First-principles data

PBEsol run on Sr3Zn4Sb4 (Immm) finished: lowest q = 0 optical phonon frequency ν_opt (minus sign if imaginary) = 21.31 cm⁻¹
PBE+D3 run on In2SeS (P3m1), two-dimensional structure, 4 layers (remark: doubtful) finished: electron affinity χ = 5.00 eV
LDA run on Co3Al8 (C2/m), (100) facet, 12.1 Å film finished: electron work function = 4.21 eV
LDA run on TaSTe (R3m) finished: electronic density of states near the Fermi level (within about 0.2 eV) = 0.902 states/eV per atom, Fermi-surface average of vF = 2.325 10⁵ m/s
HSE06@PBE run on Zn5S4Se (I-4) finished: theoretical largest Eg near the Fermi energy = 2.902 eV, theoretical E_LUMO − E_HOMO = 2.902 eV
PBEsol run on CoNiSi2 (Pmn2_1), Zn_{Ni} center, 25% Zn finished: electronic density of states near the Fermi level (within about 0.4 eV) = 0.336 states/eV per atom
PBE+D3(BJ) run on Ga4TeSe2S (P3m1), Ga_{S}× center, 32-atom cell (remark: doubtful) finished: total magnetic moment per cell = 0.959 μB
PBE+D3(BJ) run on HfSnSe4 (P2/m) finished: mean interlayer d-spacing = 6.018 Å
PBE run on Fe2Ni (I4/mmm), Cr_{Fe} center, under -2% of biaxial strain in the (001) plane, 5.56% Cr (remark: doubtful) finished: cell length a = 2.439 Å, c-axis lattice parameter = 11.28 Å, average distance from the dopant site to its 12 nearest neighbors = 2.519 Å, change in cell volume per atom = -0.092 %
PET-MAD-S 1.6 (machine-learned potential) run on WMoGeSi3 (Pm) finished: ΔHf = -0.27 eV atom⁻¹
HSEsol run on MgCd2Zn3O6 (P31m) (remark: doubtful: it includes the strain energy of another functional's geometry) finished: energy of mixing ΔE_mix (reference states: CdZnO2 and MgZnO2, both in space group P3m1) = -10.17 meV atom⁻¹
PBE run on Ag2Cu2ZnCd (Imm2) (remark: doubtful: it includes the strain energy of another functional's geometry) finished: energy of mixing ΔE_mix (reference states: AgCuCd and AgCuZn, both in space group Imma) = 0.606 meV atom⁻¹